Calculated properties

## Fm-3m Na2S(111) on P-3m1 CaI2(0001)
r2SCAN+rVV10 results
work of separation (WoS): 0.202 J m⁻²
shortest interatomic distance across the interface: 3.70 angstrom
interface dipole Δ: -0.0923 eV

## CuTe(001) [Pmmn] on top of CsCuO(110) [Cmcm]
r2SCAN+rVV10 results
remark: this method failed a lab check: work of separation
work of separation (WoS): 0.379 J m⁻²

## ThCu2P2(0001) [P-3m1] on top of LaAsTe(100) [Pnma]
r2SCAN+rVV10 results
work of separation (WoS): 0.817 J m⁻²
shortest interatomic distance across the interface: 2.72 angstrom
interface dipole Δ: 1.76 eV

## YbIn(110) [Pm-3m] on top of Cu(100) [Fm-3m], lattice match 4
r2SCAN+rVV10 results
work of separation (WoS): 2.49 J m⁻²
shortest interatomic distance across the interface: 2.64 angstrom
work function difference (YbIn minus Cu): -1.00 eV